## gas-phase reaction Ti(NMe2)3(OtBu) → Ti(NMe2)3(OH) + Me2C=CH2
r2SCAN-D4//ωB97M-V results
remark: not checked against measurements
enthalpy of activation, ΔH‡, at T = 298 K for one step: 224.5 kJ/mol